Simulation summary

compound	space group	case	functional	mean nearest-neighbour (NN) spacing [Å]	average distance from the Lu site to its 16 nearest neighbors [Å]
orthorhombic FeLuPt	Imma, #74	on the lattice of GdFePt	GGA-PBE	2.751	3.168